Calculations on Al3 C2 Ga1 O2 (space group #42) with SevenNet-l3i5 (machine-learned potential) yield an average volume per atom of 11.8 Å³ per atom.
With HISS, we obtain for Hg3S2Te (space group R3m) a calculated bandgap energy of 0.00 eV.
Calculations on Al1 Cu1 Mg2 Se4 (space group #121) (biaxially strained by +3% in the (100) plane) with PET-OMAD-S (machine-learned potential) yield an E_strained − E_unstrained of 7.082 meV per atom and a mean biaxial stress (tension positive) of 1.558 GPa.
With LDA+SOC, we obtain for Cs1 I6 La1 Na2 (space group #146) (remark: doubtful) a hole effective mass mh* harmonically averaged over directions of 1.369 m_0.
With HSE, we obtain for Ga2Al3PBi4 (space group R3m) an average volume per atom of 29.5 Å³ per atom.
Calculations on As1 Cd1 Sb1 (space group #156) with rev-vdW-DF2 yield an elastic stiffness constant C13 of 30.40 GPa, an elastic stiffness constant C33 of 55.01 GPa, an elastic stiffness constant C44 of 22.34 GPa, a VRH Poisson's ratio of 0.293, a longitudinal acoustic velocity (polycrystalline average) of 3.125 km/s and a polycrystalline transverse sound velocity of 1.691 km/s.
With mBEEF, we obtain for NbVMn2 (space group Fm-3m) (on the lattice of NbVMo2) a calculated bandgap energy of 0.00 eV.
Calculations on Ba1 P1 Ru1 (space group #129) with LDA (remark: doubtful: it includes the strain energy of another functional's geometry) yield an enthalpy of formation of -0.89 eV per atom.
Calculations on Bi1 Li1 Rb2 (space group #63) (biaxially strained by -1% in the (001) plane) with GGA-PBEsol yield an E_strained − E_unstrained of 0.624 meV per atom and a mean biaxial stress (tension positive) of -0.253 GPa.
With OFR2, we obtain for Fe5 Hf1 (space group #216) a net magnetization of 1.84 μB per atom.
Calculations on Cl1 F5 Ti1 Zr1 (space group #107) with vdW-DF-C09 (remark: not the ground state) yield a DOS within ~0.4 eV of EF of 0.435 states/eV per atom, a DOS spin polarization near EF of 94.03 % and a largest on-site spin moment of 1.515 μB.
Calculations on Co2 Cr1 (space group #71) with PBEsol+DMFT yield a highest long-lived on-site d-electron moment in the paramagnetic (PM) phase of 0.325 μB, a largest unscreened (instantaneous) d-shell local moment of 2.028 μB and a mass enhancement factor of 1.571.
With B1WC, we obtain for 3R-InSe (P = 1.5 GPa) a calculated bandgap energy of 1.10 eV. Experiment gives InSe (rhombohedral, R3m) at ambient pressure a band gap of 1.32 eV (indirect).
With HSE, we obtain for Cd5 S1 Se1 Te3 (space group #160) a minimum optical phonon frequency ω_min at the Γ point (imaginary modes negative) of 22.67 cm⁻¹.
With GGA-PBEsol, we obtain for Al5 Ir1 (space group #47) a bulk modulus B0 of 128 GPa.
With MS0, we obtain for AlGa3Sb2Bi2 (space group Fmm2) an enthalpy of formation of -0.06 eV per atom.